DFT results

mBJ predicts that BaCF in C2/m has a calculated widest band gap in the vicinity of the Fermi level of 4.956 eV and a calculated energy gap between occupied and unoccupied states of 4.956 eV.